| formula | space group | case | functional | remark | result |
|---|---|---|---|---|---|
| SnCrTe3 | - | sheet | GGA-PBEsol | - | net magnetic moment μ 0.6 μ_B/atom |
| OTe5Zn6 | P31m | - | MACE-MPA-0 (machine-learned potential) | - | volume 26 A^3/atom |
| Ba2O6PbZr | I4/m | (001) plane strained biaxially by -0.8% | GGA-PBEsol | - | computed Eg 2.2 eV |
| BaCd2P2 | P-3m1 | +1% biaxial strain in the (11-20) plane | PET-OMAD-S+D3(BJ) (machine-learned potential) | - | volume 24 A^3/atom |
| GeNiPd | P3m1 | - | GGA-PBEsol | doubtful: it relaxed to a cell whose proportions differ from the given one's by over 8% | heat of formation -0.3 eV/atom |
| Cu3RuTi2W2 | I4mm | - | vdW-DF | - | average DOS within approximately ±0.2 eV of the Fermi level 0.853 states/eV per atom |
| CoCuOS | Cm | - | GGA-PBEsol | - | average distance from the Co site to its first coordination shell 2.230 Å |
| HfZrO4 | - | sheet, +1% uniaxial strain in its plane, at right angles to a shortest lattice vector | HSE06@PBE | - | computed Eg 6.5 eV |
| Ge3N4 | P31c | +2% biaxial strain in the (10-10) plane, other dimensions held | GGA-PBEsol | - | electron effective mass m* 0.23 m0 |
| Co9NbTaTi | P4mm | (001) plane strained biaxially by +2.4% | PET-OMAD-S (machine-learned potential) | - | energy difference ΔE with respect to the unstrained lattice 12.82 meV atom⁻¹; average in-plane stress (σxx + σyy)/2 (tensile > 0) 7.549 GPa |
| I3In4Sb3 | P2/m | (001) plane strained biaxially by -0.75% | PET-MAD-S 1.6 (machine-learned potential) | - | energy difference ΔE with respect to the unstrained lattice 0.598 meV atom⁻¹; average in-plane stress (σxx + σyy)/2 (tensile > 0) -0.367 GPa |
| δ′-niobium nitride | - | initial structure: NiAs type | GGA-PBE | - | average DOS within approximately ±0.2 eV of the Fermi level 0.316 states/eV per atom; average Fermi velocity 4.014 10⁵ m/s; relative energy vs. the P63/mmc polymorph 132.7 meV atom⁻¹ |